DFT results

| compound | space group | case | functional | remark | result |
|---|---|---|---|---|---|
| Nb1 Ni1 Ti2 | Cmmm, No. 65 | - | PBEsol | doubtful: it relaxed to a cell whose proportions differ from the given one's by over 8% | average DOS within approximately ±0.4 eV of the Fermi level 1.117 states/eV per atom |
| S8 Sn1 Ti2 Zr1 | P2/m, No. 10 | +1.5% biaxial strain in the (001) plane | rVV10 | - | average DOS within approximately ±0.4 eV of the Fermi level 0.182 states/eV per atom; strain energy per atom 4.200 meV atom⁻¹; mean in-plane stress σ_∥ (positive = tensile) 2.004 GPa |
| Cd3 Hg1 S4 Sn4 | Cm, No. 8 | +1% uniaxial strain along [001] | r2SCAN | - | average DOS within approximately ±0.4 eV of the Fermi level 0.197 states/eV per atom |
| Co6 Lu1 Sc1 Ti4 | I4/mmm, No. 139 | - | r²SCAN+rVV10 | - | average DOS within approximately ±0.4 eV of the Fermi level 0.436 states/eV per atom; electron spin polarization in an energy window around E_F 63.25 %; maximum local spin moment 1.305 μ_B; E_mix (ref. ScTi2Co3 and LuTi2Co3, both P4/mmm) -60.27 meV atom⁻¹ |
| CsCl-type FeSi | - | - | HSE12 | - | average DOS within approximately ±0.4 eV of the Fermi level 0.045 states/eV per atom |
| Cr2 Hf3 Mo6 Zr1 | R3m, No. 160 | - | r2SCAN | - | average DOS within approximately ±0.4 eV of the Fermi level 0.592 states/eV per atom; highest Γ-point phonon frequency of the simulation cell 335.0 cm^-1; E_mix (ref. Hf2Mo3Cr and Zr2Mo3Cr, both R-3m) -0.019 meV atom⁻¹ |
| Ge2 Mo1 Si2 V1 | Cm, No. 8 | - | MS-PBEl | - | average DOS within approximately ±0.4 eV of the Fermi level 0.348 states/eV per atom |
| As2 Ga5 In3 N6 | P3m1, No. 156 | - | HSEsol | - | average DOS within approximately ±0.4 eV of the Fermi level 0.074 states/eV per atom |
| Au2 Bi1 Pb2 Sb1 | P-4m2, No. 115 | - | AM05 | doubtful | average DOS within approximately ±0.4 eV of the Fermi level 0.343 states/eV per atom |
| Sr4Ir4AlSnSi2 | I4mm | - | LDA | - | average DOS within approximately ±0.4 eV of the Fermi level 0.534 states/eV per atom |
| ordered Sr0.5Ca0.5Sb2 | P-1, No. 2 | +1% biaxial strain in the (001) plane | mBEEF | doubtful | average DOS within approximately ±0.4 eV of the Fermi level 0.249 states/eV per atom |
| Ag4 Sn1 | I4/m, No. 87 | - | r2SCAN | - | average DOS within approximately ±0.4 eV of the Fermi level 0.265 states/eV per atom |
| Ga3 Mn2 Ru1 | P4/mmm, No. 123 | - | PBEsol | doubtful: it relaxed to a cell whose proportions differ from the given one's by over 8% | average DOS within approximately ±0.4 eV of the Fermi level 0.750 states/eV per atom; electron spin polarization in an energy window around E_F -44.07 %; highest Γ-point phonon frequency of the simulation cell 268.6 cm^-1; maximum local spin moment 2.056 μ_B |
| InRuIrSn | Imm2 | - | r²SCAN+SOC | - | average DOS within approximately ±0.4 eV of the Fermi level 0.545 states/eV per atom |
| Ag1 Al4 Cu1 Si2 Sr2 | C2, No. 5 | - | LDA | - | average DOS within approximately ±0.4 eV of the Fermi level 0.244 states/eV per atom |
| N6 Ru1 Ta3 V2 | P-6, No. 174 | - | PBEsol | - | average DOS within approximately ±0.4 eV of the Fermi level 0.523 states/eV per atom |